First-principles data

1. hexagonal Ru in #194, exchange of a solute V atom with a neighboring Ru vacancy, d = 2.7 Å, Δ(x, y, z) = (1, 1, 0) in fractional coordinates: r2SCAN (remark: not checked against measurements) migration energy Em 1.39 eV
2. orthorhombic SrPtSn in #62, crystal structure from r2SCAN, cell edges b, a, c in order of increasing length: HSE06 + Boltzmann transport with a constant mean free path (remark: not checked against measurements) transverse orbital magnetoresistance Δρ/ρ at Bλ = 100 T nm (averaged over three axes) 2.1 %, transverse orbital magnetoresistance Δρ/ρ at Bλ = 1000 T nm (averaged over three axes) 49 %, orbital magnetoresistance with field parallel to current (average of three axes, B times mean free path = 100 T nm) 0.90 %, orbital magnetoresistance with field parallel to current (average of three axes, B times mean free path = 1000 T nm) 18 %
3. SiH2(NHtBu)2 adsorbed on bare CoSi2(111), ending in a Si-Co-Si trilayer, coverage 0.91 per nm², intact: r²SCAN+rVV10 (remark: not checked against measurements; at best metastable, as a reacted form is lower in r2SCAN+rVV10) adsorption energy (negative if bound) -1.04 eV
4. shandite Rh₃Tl₂S₂, r²SCAN geometry: HSE06 + Boltzmann transport with a constant mean free path (remark: the same calculation in r2SCAN missed its lab check) 295 K Hall concentration (unsigned, from the mean Hall coefficient) 1.25 ×10²² cm⁻³, Hall mobility per nm of mean free path at 295 K 2.54 cm2/V·s
5. one Bi atom on free-standing pristine monolayer 1T-TiS2, where it lands, in a periodic sheet of 48 atoms: r²SCAN+rVV10 work function of the atom-bearing side 4.70 eV
6. OH adsorbed on Mo(110): RPBE//rev-vdW-DF2 (remark: the same calculation in rev-vdW-DF2 missed its lab check) formation energy with H₂O(g) and H₂(g) as reference states -0.88 eV
7. cubic Fe in #229, 0° (screw) 1/2⟨111⟩ dislocation, Burgers vector b = 1/2⟨111⟩, dislocation line ∥ ⟨111⟩, periodic dipole array, core–core distance 22 Å: RPBE (remark: not checked against measurements) lowest Voronoi volume change per atom with respect to the bulk, dislocation core -0.2 %, max. ΔV/V_bulk of the atomic Voronoi cells at the core 4.5 %
8. nitrogen substituting for oxygen in amorphous indium gallium zinc oxide (In:Ga:Zn = 1:1:2), on a threefold-coordinated O site with Ga (1.80, 1.88 Å) and Zn (1.96 Å) neighbors in the pristine host: HSE06 (remark: a learned potential made the glass; not checked against measurements, and a related check on crystals missed; one site in one model) (+/-) defect level above the top of the valence band 1.38 eV
9. amorphous InGaZnO4, O atom (bonded to 2 In and 2 Zn; 3.61 Å from the defect) at interstitial H (charge -1; as a hydroxyl; nearest metals In at 2.6 Å, Zn at 2.6 Å, Ga at 2.7 Å, Ga at 2.8 Å and In at 3.0 Å): r2SCAN (remark: such values missed their lab check; a learned potential made the glass; metals trap two of the electrons, and in HSE06 such forms are almost never as stable as charge +1; includes a lasting rearrangement of the glass) C_Q (e²qQ/h) of ¹⁷O 1.62 MHz, quadrupole asymmetry parameter η 0.60
10. F on O's site in amorphous Ga-Zn oxide (Ga:Zn = 1:1), at an O site originally bonded to Ga at 1.83 Å, Ga at 1.88 Å, Zn at 1.99 Å: HISS (remark: a learned potential made the glass; not checked against measurements; one site in one model) reaction energy for filling the oxygen vacancy with ½F₂ (charge state 0 → +1, Fermi level at the CBM, negative if favorable) -3.99 eV, reaction energy for filling the oxygen vacancy with ½F₂ (charge state +2 → +1, Fermi level at the CBM, negative if favorable) -5.95 eV
11. sinoite (Si₂N₂O), H at an interstitial site, charge 0, spin 1/2, about Cs symmetry, nucleus: O with 2 Si at 1.62 Å, 2.34 Å from the atom with the most spin: PBEsol on HSE06 geometries (remark: this charge is never the stable one) ¹⁷O Fermi contact term -22.4 MHz, A_dip(¹⁷O) (A∥ = A_iso + 2A_dip) -5.68 MHz, ¹⁷O NQCC -5.07 MHz, net unpaired spin inside the atomic Voronoi polyhedron 0.034 electrons
12. hexagonal La₂O₃, substitutional Ta impurity at the La site: DD-RSH-CAM nearest-neighbour Ta–O distance, charge state +2 2.02 angstrom, displacement of Ta from the lattice site in charge state +2 0.24 angstrom, nearest-neighbour Ta–O distance, charge state 0 1.93 angstrom, displacement of Ta from the lattice site in charge state 0 0.87 angstrom, nearest-neighbour Ta–O distance, charge state -2 1.92 angstrom, displacement of Ta from the lattice site in charge state -2 0.47 angstrom
13. one copper atom on free-standing monolayer 1H-MoS₂ with oxygen in place of one sulfur of the upper face, landing site when arriving from above, periodic 81-atom sheet: r²SCAN+rVV10 E_HOMO − E_vac (atom side) -4.52 eV, LUMO energy referenced to vacuum at the atom-bearing face -4.34 eV
14. 1H-MoS₂ monolayer, free-standing, with two side-by-side S vacancies in the upper S plane and one Hf atom: rev-vdW-DF2 on r²SCAN+rVV10 geometries (remark: not checked against measurements; from below, a trap on the path costs more to leave; leaving the opening costs more) ΔE‡ for downward passage through the sheet, relative to the landing site on the upper face 3.87 eV, Eb(bottom→top) through the sheet, referenced to the landing site 1.10 eV
15. bare Si(100), with buckled dimers (p(2×2)) versus amorphous Si2N2O with 1.7 NH2, 3.4 OH and 3.4 NH per nm², initial uptake of PCl3 with no inhibitor, precursor at 10 Pa: transition-state theory on r²SCAN+rVV10 (no better than guessing on published processes) (remark: this method missed its lab check on sticking probabilities; first steps on ideal surfaces, not a film's selectivity; one patch of a glass that a learned potential made; the slab has a lower form; this approach missed its lab check on selectivity; uptake on Si2N2O may be too high; uptake on bare Si may be too high) common logarithm of the uptake rate on bare Si normalized to that on Si₂N₂O at 400 °C 8.8, common logarithm of the uptake rate on bare Si normalized to that on Si₂N₂O at 500 °C 8.3, common logarithm of the uptake rate on bare Si normalized to that on Si₂N₂O at 600 °C 7.8
16. conversion of adsorbed BH₃ and adsorbed chlorine into adsorbed BH₂ and adsorbed HCl on Ir(111): harmonic transition-state theory on rev-vdW-DF2 (remark: this method missed its lab check on barriers; only an estimate, as no saddle converged) log10 of the forward rate coefficient in s⁻¹ per surface site at 200 °C, for unit coverages of the reactants 1.9, log10 of the forward rate coefficient in s⁻¹ per surface site at 300 °C, for unit coverages of the reactants 4.0, log10 of the forward rate coefficient in s⁻¹ per surface site at 400 °C, for unit coverages of the reactants 5.5, log10 of the reverse reaction rate per site in s⁻¹ at unit coverages and 300 °C 12.2
17. SiO₂/strained-Si₀.₇₅Ge₀.₂₅(001) (in-plane lattice constant of Si), Si atom (bonded to 2 Si at 2.35 to 2.36 Å and 1 Ge at 2.37 Å; 2.3 Å from the defect's centre; 3.4 Å into the Si0.75Ge0.25 from the interface) at a Si vacancy (charge -1; spin moment 1 μB; 4.8 Å into the Si0.75Ge0.25 from the interface) in a stack: r²SCAN ΔSCF on HSE06 geometries (remark: atoms' shifts narrowly missed their lab check; one small model of the interface; the alloy is an ordered stand-in; the mean of any spin-split line; includes a move of the unpaired electrons, which photoemission may not show; the frozen core made Si's shifts 12% too large in test molecules; not converged with the cell's size) Si 2p binding energy shift referenced to the average in the interior of defect-free Si₀.₇₅Ge₀.₂₅ -0.94 eV
18. (101) surface of α-cristobalite SiO₂ with 4.9 Q³ silanols/nm², band of the antisymmetric C-H stretch of CH3 bonded to O (6 modes per cell) at the reacting site after the step O-H* + Hf(OMe)4 → O-Hf(OMe)3* + MeOH, 1.6 nm² supercell: rev-vdW-DF2 (remark: such values missed their lab check in r2SCAN+rVV10; the product may have lower forms) ω_harm (intensity-weighted mean) 2975 cm-1
19. SiMe3(OH) adsorbed on bare cubic TaN(100), distorted, coverage 0.65 per nm², reacted: split into SiC3H9 (on N) and OH (on Ta), 1 Si-O bond opened: r²SCAN+rVV10 (remark: this method missed its lab check; the thin slab distorts; the surface is metastable, as it has a lower form; other products may be lower) energy of reactive adsorption from the gas phase, negative for exothermic adsorption -1.63 eV
20. BaAg2 in P6/mmm, r2SCAN structure: r²SCAN + spin-orbit coupling + Boltzmann transport with a constant mean free path (remark: not checked against measurements) transverse orbital magnetoresistance Δρ/ρ at Bλ = 100 T nm (averaged over three axes) 1.1 %, transverse orbital magnetoresistance Δρ/ρ at Bλ = 1000 T nm (averaged over three axes) 44 %, orbital magnetoresistance with field parallel to current (average of three axes, B times mean free path = 100 T nm) 0.68 %, orbital magnetoresistance with field parallel to current (average of three axes, B times mean free path = 1000 T nm) 13 %
21. the gas-phase dissociation SiF2(OH) → SiF(OH) + F: B2GP-PLYP-D3(BJ)//ωB97X-D3(BJ) (remark: not checked against measurements) energy required to break the bond at T = 0 K 4.52 eV
22. tetragonal (P42/nmc) HfO2 with uncompensated vacancies on 1.56% of the O sites, clamped to the polar phase's (111) plane at 0% biaxial strain, in its own lowest orientation, Hf32O63 cell: PBEsol (remark: not checked against measurements) calculated bandgap (counting any defect levels) 1.6 eV
23. amorphous HfO2 with 6.7 OH per nm², (cyclopentadienyl)tris(dimethylamido)hafnium adsorbed on a full inhibitor layer of CF3COOH (bound by CF3COOH + OH* → C2O2F3* + H2O; 4.2 per nm²), 1.19 nm² cell: transition-state theory on r²SCAN+rVV10 (remark: not checked against measurements; one patch of a glass that a learned potential made; with estimated vibrations) molecular desorption activation energy from the local Arrhenius slope at 250 °C 0.65 eV, log10(ν_des / s⁻¹) for desorption of the intact molecule at 250 °C 19.1, base-10 logarithm of the rate constant for desorption of the intact molecule in s⁻¹ at 150 °C 11.4, base-10 logarithm of the rate constant for desorption of the intact molecule in s⁻¹ at 250 °C 12.9
24. amorphous indium gallium zinc oxide with an atomic ratio of In:Ga:Zn = 2:1:1, O atom (bonded to 1 In, 1 Ga and 1 Zn; 3.36 Å from the defect) at an O vacancy (charge +2; the missing O was bonded to 3 In; nearest metals In at 2.2 Å, In at 2.5 Å, Ga at 2.7 Å, Zn at 2.7 Å and Zn at 2.8 Å): LAK on r²SCAN geometries (remark: such values missed their lab check; a learned potential made the glass; includes a lasting rearrangement of the glass) C_Q (e²qQ/h) of ¹⁷O 5.34 MHz
25. amorphous Al2O3 with 7.2 OH per nm², reaction Mo(CO)6 → Mo(CO)5* + CO at a full inhibitor layer of (dimethylamino)trimethylsilane (bound by SiMe3(NMe2) + H* → SiC3H9* + C2H7N; 2.7 per nm²), 1.11 nm² cell, gas at 10 Pa: transition-state theory on optB88-vdW//r²SCAN+rVV10 (remark: not checked against measurements; from a constrained structure, not a true saddle; one patch of a glass that a learned potential made; the slab has a lower form; with estimated vibrations) Arrhenius activation energy of the reaction from the adsorbed state at 250 °C 2.18 eV, log10 of the first-order rate constant for reaction of the adsorbed species, in s⁻¹, at 250 °C -8.8, log10 of the reverse rate constant in s⁻¹ at 250 °C 12.4, log10 of the probability of reaction per gas-surface collision at 250 °C -18.3
26. monoclinic ordered Hf₀.₅Zr₀.₅O₂ in #7, Al–N defect pair (Al_{Zr}–N_{O}), chemically ordered alloy, most stable configuration at every charge state: r2SCAN (remark: the supercell may bias an open shell's anisotropy; not checked against measurements) lowest principal value of the elastic dipole tensor for q = +3, EF = E_VBM (positive = expansive) -2.5 eV, intermediate principal value of the force dipole tensor (elastic dipole, positive for dilation of the crystal) in the +3 charge state, EF at the valence band top 1.2 eV, highest elastic dipole principal value for the defect with charge +3, Fermi level at the top of the valence band (expansion positive) 6.9 eV
27. α-In₂Se₃-like monolayer Ga₂Se₃, at +1% biaxial strain, uniform polarization reversal at fixed lattice, starting with the fourfold metal below and sixfold above, s is the path length over all atoms: r²SCAN+rVV10 (remark: not checked against measurements) height of the middle anion above the metals' mean at s = 0.29 Å 0.36 Å, height of the middle anion above the metals' mean at s = 0.5 Å 0.34 Å, height of the middle anion above the metals' mean at s = 0.74 Å 0.31 Å, height of the middle anion above the metals' mean at s = 0.98 Å 0.27 Å, height of the middle anion above the metals' mean at s = 1.23 Å 0.22 Å, height of the middle anion above the metals' mean at s = 1.59 Å 0.14 Å
28. dipolar dissociation (DD) channel e⁻ + CoOI → I⁻ + [CoO]⁺ + e⁻ (gas phase): CCSD(T)//ωB97X-D3(BJ) (remark: not checked against measurements) thermodynamic threshold energy at 0 K 8.50 eV
29. freestanding (100)-oriented rutile SnO₂ (P42/mnm) film 6 cation layers thick, 2×1 periodicity, 2 × (oxygen exchanged for NH) on each of the two faces per 30 Å² cell: one-shot HSE06 on r²SCAN+rVV10 orbitals and geometries (remark: not checked against measurements; sensitive to the arrangement of H) ionisation potential shift relative to the clean slab (measured from the bulk valence band maximum, averaged over the two faces) -1.67 eV
30. Na_Ta substitutional defect in amorphous Ta₃₆Si₁₄N₅₀, site-averaged: PBEsol on r²SCAN geometries (remark: not checked against measurements; a learned potential made the glass; only 1 site gave a value) substitution energy with bulk Na and bulk Ta as reference states 1.49 eV
31. single F atom inserted into amorphous TiN, in one simulation cell, at the energetically most favorable site, 2.07, 2.14 and 2.57 Å from neighboring Ti atoms: r2SCAN (remark: a most stable site has a host atom moved to another place, and a lower one may have been missed; a learned potential made the glass) q_Bader(F) -0.83 e, approximate partial volume of F 6.4 Å^3, max. host atom displacement (N moves most) 2.24 angstrom
32. cubic Nb₄C₃ in #221: rev-vdW-DF2 (remark: not checked against measurements; has imaginary modes) ΔGf(200 °C), harmonic approximation -0.505 eV per atom, ΔGf(300 °C), harmonic approximation -0.505 eV per atom, ΔGf(400 °C), harmonic approximation -0.506 eV per atom